the CH3OH/Mo(110) adsorption system was studied in optB88-vdW//rev-vdW-DF2 (remark: the same calculation in rev-vdW-DF2 missed its lab check on binding energies), where its harmonic free energy of adsorption at 10 Pa and 200 °C equals 0.30 eV, its harmonic free energy of adsorption at 10 Pa and 300 °C equals 0.53 eV and its harmonic free energy of adsorption at 10 Pa and 400 °C equals 0.76 eV.
Ir(EtCp)(cod) adsorbed on Ir(111) (cod: 1,5-cyclooctadiene) was studied in r2SCAN+rVV10//rev-vdW-DF2 (remark: the same calculation in rev-vdW-DF2 missed its lab check on binding energies), where its harmonic free energy of adsorption at 10 Pa and 200 °C equals -0.24 eV, its harmonic free energy of adsorption at 10 Pa and 300 °C equals 0.05 eV and its harmonic free energy of adsorption at 10 Pa and 400 °C equals 0.33 eV.
Within optB88-vdW//rev-vdW-DF2, the SiH3Cl–MoSi2(110) adsorption system (tetragonal substrate, molybdenum/silicon surface termination) (remark: the same calculation in rev-vdW-DF2 missed its lab check on binding energies) is found to have a harmonic free energy of adsorption at 10 Pa and 200 °C of -0.32 eV, a harmonic free energy of adsorption at 10 Pa and 300 °C of -0.07 eV and a harmonic free energy of adsorption at 10 Pa and 400 °C of 0.17 eV.
N2 adsorbed on Ni-terminated δ-Ni2Si(100) (axes b < a < c) was studied in optB88-vdW//rev-vdW-DF2 (remark: the same calculation in rev-vdW-DF2 missed its lab check on binding energies), where its harmonic free energy of adsorption at 10 Pa and 200 °C equals 0.20 eV, its harmonic free energy of adsorption at 10 Pa and 300 °C equals 0.41 eV and its harmonic free energy of adsorption at 10 Pa and 400 °C equals 0.63 eV.
the HI/Ru(0001) adsorption system was studied in RPBE//rev-vdW-DF2 (remark: the same calculation in rev-vdW-DF2 missed its lab check on binding energies; some starts fell apart, so it may be short-lived), where its harmonic free energy of adsorption at 10 Pa and 200 °C equals 0.87 eV, its harmonic free energy of adsorption at 10 Pa and 300 °C equals 1.08 eV and its harmonic free energy of adsorption at 10 Pa and 400 °C equals 1.29 eV.
Within optB88-vdW//rev-vdW-DF2, CO adsorbed on Si/Ti-terminated C54-TiSi2(131) (axes a < b < c) (remark: the same calculation in rev-vdW-DF2 missed its lab check on binding energies) is found to have a harmonic free energy of adsorption at 10 Pa and 200 °C of -0.59 eV, a harmonic free energy of adsorption at 10 Pa and 300 °C of -0.35 eV and a harmonic free energy of adsorption at 10 Pa and 400 °C of -0.10 eV.
Within rev-vdW-DF2, adsorbed AlF on the Al-terminated γ-TiAl(110) surface (remark: this method missed its lab check on binding energies) is found to have a harmonic free energy of adsorption at 10 Pa and 200 °C of -0.96 eV, a harmonic free energy of adsorption at 10 Pa and 300 °C of -0.73 eV and a harmonic free energy of adsorption at 10 Pa and 400 °C of -0.51 eV.